First-principles data

With r2SCAN meta-GGA, we obtain for As3 Ga1 O9 [Cc] a static permittivity of 7.